TaSi (Immm) | r2SCAN | Fermi-level density of states g(EF) in the presence of SOC: 0.13 per eV per atom | cohesive energy with SOC: 6.58 eV/atom
C12H10MnN4O10 (C2/c) | r²SCAN+rVV10 | electric field gradient (EFG) Vzz at manganese nuclei: 1.65 ×10²¹ V/m² | Mn quadrupolar asymmetry parameter ηQ: 0.54 | size of the Mn NMR quadrupolar coupling CQ: 13.2 MHz | highest ν_NQR(Mn): 3.76 MHz
Ti3Mn2Si3 (Cmcm) | r2SCAN | ρλ product along the least favorable axis: 40.8 ×10⁻¹⁶ Ω m²
Ba2DyWO6 (C2/m) | r²SCAN+U | V/N: 14.9 Å^3/atom
Sc4CoRu (I422) | r2SCAN | V/N: 19.2 Å^3/atom
Na6WP4 (P6_3mc) | HSE06 | theoretical minimum direct band gap: 1.91 eV | bandgap calculated with spin–orbit coupling (SOC): 1.80 eV | theoretical smallest direct gap including spin–orbit coupling (SOC): 1.86 eV
FeP2O7 (Cc) | r²SCAN+U | V/N: 12.9 Å^3/atom
MnTeS4 (P2/m) | r²SCAN+rVV10 | shear modulus: 21.8 GPa | elastic modulus: 54.1 GPa | Poisson's ratio σ: 0.24 | ρ_calc: 4.05 g/cm³ | bulk modulus of elasticity: 26.5 GPa | universal anisotropy: 5.0
CsLaTe2 (R-3m) | r²SCAN+rVV10 shifted to the HSE06 gap | theoretical absorption onset energy minus bandgap: 0.52 eV | direct absorption onset at α = 10 μm⁻¹: 2.83 eV | direct-transition absorption coefficient α(589 nm): 0.00 per μm | theoretical maximum power conversion efficiency of a 0.5 μm thick solar cell from direct absorption: 6.3 %
Pd8Pt2Sn (C2/m) | r2SCAN | NN Pd–Pd separation: 2.76 Å | NN Pd–Pt separation: 2.76 Å | NN Pt–Pt separation: 2.76 Å | NN Pd–Sn separation: 2.77 Å
YThPd6 (P4/mmm) | r2SCAN | mean Bader atomic volume of yttrium: 13.4 Å3 | mean Bader atomic volume of thorium: 18.6 Å3 | mean Bader atomic volume of palladium: 18.3 Å3
In2P2O7 (P21/c) | HSE06 | theoretical minimum direct band gap: 4.87 eV | bandgap calculated with spin–orbit coupling (SOC): 4.82 eV